Computed values

formula & space group & theory & ε″ (interband, 3 eV) & ε″ (interband, 5 eV) \\
\hline
tetragonal intermetallic Rh$_{5}$CuGa$_{4}$ & P4/mmm, No. 123 & r2SCAN & 13 & 4.9 \\